Formula & Case & Functional & Remark & Result \\
\hline
a free-standing (100) film of 6 cation layers cut from θ (C2/m) Al2O3 & indexed on a 11.8 × 2.9 × 5.6 Å cell, at +2% biaxial strain, bare & one-shot HSE06 on r2SCAN+rVV10 orbitals and geometries & this method missed its lab check; the k-mesh can miss a band edge & ionisation energy (from the bulk band edge, mean of both faces) 7.80 eV \\
the gas-phase dissociation MoO2ClI → MoO2I + Cl & - & ωB97M-V//ωB97X-D3(BJ) & not checked against measurements & bond dissociation energy at 0 K 4.11 eV \\